First-principles data

orthorhombic CuGaSe2 in Pmn21, No. 31 (biaxial ε_∥ = -1%, (100) plane) was studied in DFT-LDA, where its calculated electronic band gap equals 0.00 eV. Measurements on unstrained CuGaSe2 (I-42d) find a band gap of 1.6 eV.